Computed values

crystal  system  method  remark  IR intensity per cell from the dynamic dipole normal to the surface [km/mol]
α-cristobalite SiO2(101) with 4.9 single silanols per nm²  band of the C-H stretch of CH bonded to two C and Mg (5 modes per cell) at the reacting site after the step O-SiMe3* + MgCp2 → O-Mg(C5H5)* + Si(C5H5)Me3 (earlier: SiMe3(NMe2) binds at O-H and loses NMe2 as HNMe2), 1.6 nm² cell  DFT-PBEsol  not checked against measurements; the product may have lower forms  0.8